Computed values

Compound & Case & Functional & Remark & sum of the two in-plane components of the infrared intensity per cell [km/mol] \\
\hline
α-cristobalite SiO2(101) surface with 4.9 single silanol groups per nm² & band of the O-H stretch of weakly hydrogen-bonded OH bonded to Si (the higher in wavenumber of 2 such; 2 modes per cell) at the reacting site before the step O-SiMe3* + WF6 → O-WF5* + SiMe3F (earlier: SiMe3(NMe2) binds at O-H and loses NMe2 as HNMe2), 1.6 nm² per periodic cell & PBEsol & not checked against measurements; rough, from few k-points & 890 \\